Calculated properties

crystal, space group, case, functional, remark, result
near-interface V_O–F complex for SiO2 on strain-relaxed Si0.25Ge0.75(001), -, "d_int = 0.0 Å (in a-SiO2, from interface #1)", TASK, one site in one model; shallow levels aren't counted; its depth differs with its charge, stable charge with the Fermi level at the VBM of Si0.25Ge0.75 0.00 e; stable charge with the Fermi level at the CBM of Si0.25Ge0.75 -1 e
6-atom rhodium nucleus on α-cristobalite SiO2(101) bearing 4.9 single (non-geminal) silanols per nm², -, "minimum-energy configuration found, non-reacted with the surface", rev-vdW-DF2, the same calculation in r2SCAN+rVV10 missed its lab check; may include a change of the surface itself; the intact adatom is only metastable; rests on an intact structure that is metastable against reacting with the surface, energy to detach one atom as an isolated adatom 2.83 eV
HZO (HfZrO4), No. 7, "cobalt-for-hafnium substitution, polar orthorhombic phase, Hf and Zr in alternate (001) planes, charge -1, spin 2, about C1 symmetry, nucleus: O with 1 Hf at 2.10 Å, 2 Zr at 2.11 to 2.23 Å and 1 Co at 2.22 Å, 2.22 Å from the atom with the most spin", DD-PBE0 on HSE06 geometries, -, isotropic ¹⁷O hyperfine coupling a -9.17 MHz; axial ¹⁷O hyperfine coupling b (A∥ = a + 2b) -3.66 MHz; quadrupole coupling eQVzz/h of ¹⁷O -1.05 MHz; net spin on the atom (in its Voronoi cell) 0.079 electrons
amorphous InZnO_x (In/Zn = 1/2), -, "O atom (bonded to 1 In and 3 Zn; 2.73 Å from the defect) at interstitial H (charge -1; as H on metal; nearest metals Zn at 1.9 Å, In at 1.9 Å, Zn at 1.9 Å, Zn at 3.2 Å and Zn at 3.2 Å)", r2SCAN meta-GGA, "not checked against measurements; a learned potential made the glass; usually not the lowest form at this charge; includes a lasting rearrangement of the glass; without the cell's charged background, about 0.2 eV higher per unit of positive charge; with the core hole its sign may differ", initial-state O 1s binding-energy shift (relative to its element's mean in the defect-free film) -0.09 eV; initial-state O 1s binding-energy shift (relative to the same atom without the defect) 0.09 eV
F⁻-assisted aqueous H2O2 oxidation of Si-H in the Si(SiH3)(OH)2-H model cluster of silicon, -, stepwise oxidation by 1 molar preassociated etchant with 3 added explicit waters, ωB97M-V/SMD//B3LYP-D4, this method missed its lab check, electronic energy of the reactant complex relative to the separated reactants -54.8 kJ/mol; electronic energy of the first transition state relative to the separated reactants (Si-O forms and 2 H transfers) 50.5 kJ/mol; electronic energy of the intermediate relative to the separated reactants (adduct) -18.5 kJ/mol; electronic energy of the product complex relative to the separated reactants -505.3 kJ/mol
amorphous In-Ga-Zn-O (In:Ga:Zn = 4:2:3), -, "In atom (bonded to 5 O; to 6 O without the defect; 2.58 Å from the defect) at an O vacancy (charge +2; the missing O was bonded to 4 In; nearest metals In at 2.3 Å, In at 2.5 Å, In at 2.6 Å, Zn at 3.2 Å and In at 3.4 Å)", r2SCAN meta-GGA, "such values missed their lab check, which had only other elements; a learned potential made the glass", quadrupole coupling C_Q of ¹¹⁵In 268 MHz; field-gradient asymmetry η 0.15
Ga vacancy near the interface of amorphous Al2O3 on β-Ga2O3(-201), -, 2.3 Å into β-Ga2O3 from interface 1, HSE06 hybrid DFT, one site in one model; a metastable level; includes a wider rearrangement of the stack; this method missed its lab check, transition level above valence band of β-Ga2O3 (+1/0) 1.78 eV; transition level above valence band of β-Ga2O3 (0/-1) 1.25 eV
ceria (CeO2), No. 225, "CaF2 prototype, tensile axis ∥ [100], all other σij = 0", r2SCAN meta-GGA, "run without spin, though a magnetic state lies lower at the highest stress", true tensile stress (at 1% tensile strain) 3.11 GPa; true tensile stress (at 2.5% tensile strain) 7.65 GPa; true tensile stress (at 5% tensile strain) 15.0 GPa
interstitial hydrogen in amorphous indium zinc oxide (In:Zn = 5:1), -, "structure 7, 174 atoms per cell", DD-PBE0 + transition-state theory with r2SCAN prefactors, "a learned potential made the glass; the activation energy is too high, to judge by measurements", "log10 of the diffusivity's Arrhenius prefactor in cm²/s (charge +1, 100 to 400 °C) -1.9"
the reaction MoI4* → MoI3* + I* on Si-terminated Mo3Si(110) precovered with 8.9 Si per nm², -, 1.35 nm² cell, rev-vdW-DF2, -, Mo-I distance in the transition state (breaking bond) 3.73 Å; magnitude of the transition state's imaginary frequency (rigid slab) 18 cm-1; net Bader charge on the adsorbate in the transition state -0.68 e; zero-point correction to the forward barrier 0.00 eV
SiGe (F-43m) with Se on 1.56% of the Si sites (3.7×10²⁰ cm⁻³), -, "ordered alloy, periodic array of neutral dopants, at the undoped r2SCAN lattice, site symmetry -43m, no spin-orbit coupling", TASK on r2SCAN geometries, not checked against measurements; its carriers are neither clearly free nor bound, calculated gap between the doped cell's filled and empty bands (at the sampled k-points) 0.106 eV
ruthenium monosilicide (RuSi), No. 221, "vacancy-mediated migration of potassium, substitutional on the Ru site, paired with V_Ru", RPBE on r2SCAN geometries, not checked against measurements; an upper bound; activation energies built on it missed their lab check, migration barrier (in all three dimensions) 3.01 eV; top of the highest hop in which the guest moves (above the lowest guest-vacancy pair) 0.16 eV
bare monoclinic ZrO2(-111), -, "Si atom (bonded to H and 3 Cl, and to O of the surface) of intact adsorbed SiHCl3, coverage 0.75 per nm²", r2SCAN ΔSCF on r2SCAN+rVV10 geometries, "its lab check passed, but had no case like this; at best metastable, as a reacted form is lower", "core-level Si 2p3/2 binding energy (from the vacuum level of the adsorbate-free surface, calibrated to one measured line) 108.03 eV"
interstitial H near the interfaces of Hf0.5Zr0.5O2 on an interfacial SiO2 layer on Si(001), -, "in a-SiO2 at a distance of 0.7 Å from interface 1, where the upper Si(001) surface meets SiO2, attached to 2 Si when q = +1 and 1 Si when q = -1", HSE06 hybrid DFT, one site in one model; its depth differs with its charge, "net spin moment (charge state +1) 0.00 μB; length of the H atom's shortest bond, to Si (charge state +1) 1.576 Å; intrinsic atomic orbital (IAO) charge of the H atom (charge state +1) -0.17 e"
reaction Co(iPr-amd)2* → Co(CH3CH(CH3)NC(CH3)NC(CH3)CH3)(iPr-amd)* + H* on Co/Si-terminated CoSi(100) precovered with 14.1 Si per nm², -, "1.56 nm² cell, iPr-amd: N,N'-diisopropylacetamidinate", r2SCAN+rVV10//rev-vdW-DF2, "the same calculation in rev-vdW-DF2 missed its lab check on clean surfaces' barriers; the surface itself rearranges; DFT didn't follow the whole path; the slab's lower magnetic state isn't used; may be bound too weakly, as this method favours another spin; it binds differently on the clean surface", "energy of the transition state less that on the clean surface, both relative to the gas 2.96 eV"
Al3Pd2, No. 164, -, PBEsol + non-self-consistent spin-orbit coupling on rescaled r2SCAN geometries, -, bulk density of states at the Fermi level 0.239 states/(eV atom)